Computed values

Formula & System & Functional & Remark & Energy of the initial state relative to the neutral dangling bond alone and NH3 in the gas [eV] \\
\hline
Si DB with Si_2O backbonding near the SiO2/Si(001) interface & 1.2 Å into the Si from interface 1, total charge 0, reaction: Si• + NH3 → Si-NH2 + H & DFT (r2SCAN) & one path at one site in one model; the released atom ends up bonded, not free; an end point may not be fully relaxed; not checked against measurements & -0.07 \\